DFT results

Al5As3P2 [R3m, No. 160] | WC | directionally averaged hole effective mass (harmonic mean) 0.285 m_e
AuAlSiSe4 [I-4, No. 82] | DFT-PBEsol | directionally averaged hole effective mass (harmonic mean) 1.099 m_e | GH 22.90 GPa | VRH-averaged elastic modulus E 58.26 GPa | elastic stiffness coefficient c11 60.87 GPa | elastic stiffness coefficient c12 30.86 GPa